Computed values

| compound | system | method | remark | result |
|---|---|---|---|---|
| CNH₂ adsorbed on the Si-terminated (10-11) surface of hexagonal MoSi₂ | - | rev-vdW-DF2 | this method missed its lab check | formation energy referenced to gas-phase CH₄, NH₃ and H₂ 1.34 eV |
| O_i defect in amorphous Ga-Zn oxide, cation ratio Ga:Zn = 1:2 | peroxide-type site, coordination in charge state 0: O_a (Ga 1.90 Å, Zn 2.08 Å), O_b (Zn 1.92 Å, Zn 1.98 Å), Fermi level: CBM, reference: ½O₂ | DD-PBE0 | a learned potential made the glass; not checked against measurements, and a related check on crystals missed; a single hole may be bound too weakly; one site in one model; a lower form of another sort isn't counted | formation energy in charge state -1 -0.59 eV |
| CH₂NCH adsorbed on Al-terminated theta-CuAl₂(001) | - | r2SCAN+rVV10//rev-vdW-DF2 | the same calculation in rev-vdW-DF2 missed its lab check | formation energy referenced to gas-phase CH₄, NH₃ and H₂ 2.30 eV |
| CH2C(CH)O adsorbed on Ru(10-11) | - | rev-vdW-DF2 | this method missed its lab check | formation energy referenced to gas-phase CH₄, H₂O and H₂ 2.32 eV |
| interstitial oxygen in amorphous indium gallium zinc oxide (In:Ga:Zn = 1:1:2) | site forming a peroxide in charge state 0, one O bonded to Zn (2.01 Å) and In (2.17 Å), the other to Zn (1.97 Å) and In (2.29 Å), Fermi level at the CBM, relative to ½O₂ | r²SCAN | a learned potential made the glass; not checked against measurements, and a related check on crystals missed; one site in one model | formation energy in charge state 0 0.38 eV |
| CoH(PF2)(PF3)2 adsorbed on Al/Co-terminated CoAl(110) | - | r2SCAN+rVV10//rev-vdW-DF2 | the same calculation in rev-vdW-DF2 missed its lab check; the program warned about an electronic state; some starts fell apart, so it may be short-lived; the slab's lower magnetic state isn't used | energy of formation from Co(s), HF(g), PH₃(g) and H₂(g) -8.83 eV |
| CH2CCH adsorbed on Si-terminated TaSi2(10-12) | - | RPBE//rev-vdW-DF2 | the same calculation in rev-vdW-DF2 missed its lab check; the surface itself rearranges | formation energy with CH₄(g) and H₂(g) as reference states 3.97 eV |
| CF adsorbed on Rh(211) | - | optB88-vdW//rev-vdW-DF2 | the same calculation in rev-vdW-DF2 missed its lab check | formation energy referenced to gas-phase CH₄, HF and H₂ 1.15 eV |